Computed values

the reaction CH3C(CH)(O)O* → CH3C(C)(O)O* + H* on Ir(100) by optB88-vdW//rev-vdW-DF2 (remark: not checked against measurements) -> ΔE<sub>rxn</sub> (species adsorbed separately) 0.15 eV
Ge(111), with one H on each top Ge atom, etch step (*Ge)GeH3 + *Ge-H → *Ge + *Ge + GeH4(g) (GeH4 leaving, with a neighbour's H; once the site has reacted with 2 H2), 1.25 nm² cell by r2SCAN+rVV10 (remark: this method missed its lab check on desorption; may include the relief of strain in an etched pit) -> energy of reaction to form the isolated products 1.03 eV, E<sub>des</sub> of the gaseous product 0.20 eV
reaction CH<sub>3</sub>CH<sub>2</sub>OH* → CH<sub>2</sub>CH<sub>2</sub>OH* + H* on Rh(111) precovered with 1.3 hfac per nm², 1.57 nm² cell, hfac: hexafluoroacetylacetonate by rev-vdW-DF2 (remark: not checked against measurements) -> ΔE<sub>rxn</sub> (species adsorbed separately) 0.09 eV
loss of one O atom from adsorbed HCHO to the Ru(0001) surface, leaving CH<sub>2</sub>* and O*, at a CH<sub>2</sub>CHCH<sub>2</sub> precoverage of 2.9 per nm², simulation cell of 1.02 nm² in the surface plane by r2SCAN+rVV10//rev-vdW-DF2 (remark: not checked against measurements) -> ΔE<sub>rxn</sub> (species adsorbed separately) -1.08 eV
CH<sub>3</sub>Cl* dissociation to CH<sub>3</sub>* + Cl* on the (110) face of Al-terminated D0₂₃ (ZrAl3-type) ZrAl<sub>3</sub> by RPBE//rev-vdW-DF2 (remark: not checked against measurements) -> ΔE<sub>rxn</sub> (species adsorbed separately) -1.95 eV